Computed values

ordered LuAl₀.₅Ga₀.₅O₃ [R3] by DFT-PBE -> mean atomic volume 11.1 Å3/atom
VNbBi₂O₈ [I4̄m2] by LAK -> mean atomic volume 15.5 Å3/atom
NiIrSi₂ [Pmm2] by DFT-PBEsol -> mean atomic volume 12.4 Å3/atom
InY₄N₅ [Immm] by PET-OMat-S (machine-learned potential) -> mean atomic volume 14.4 Å3/atom